First-principles data

r²SCAN+rVV10 run on a shorted capacitor of tetragonal (P4mm) PbTiO3 (001) between Pt(001) electrodes, 25 cation planes thick, ending in PbO, fcc Pt strained to fit the film, abrupt single-domain model, planes counted from the interface that the polarization points away from (remark: not checked against measurements) finished: out-of-plane polar cation-anion offset in cation plane 19 = 0.46 Å, out-of-plane polar cation-anion offset in cation plane 20 = 0.33 Å, out-of-plane polar cation-anion offset in cation plane 21 = 0.46 Å, out-of-plane polar cation-anion offset in cation plane 22 = 0.33 Å, out-of-plane polar cation-anion offset in cation plane 23 = 0.46 Å, out-of-plane polar cation-anion offset in cation plane 24 = 0.34 Å